Simulation summary

r2SCAN run on NaAlF4 (sodium tetrafluoroaluminate) (space group P2_1/m, monoclinic) finished: density = 3.14 g/cm³, formation energy with respect to competing phases = 33 meV atom⁻¹, cohesive energy of the solid = 4.94 eV/atom
r2SCAN+rVV10 run on RbKNa2Br4 (space group R-3m) finished: density = 3.27 g/cm³, formation energy with respect to competing phases = 21 meV atom⁻¹, cohesive energy of the solid = 3.11 eV/atom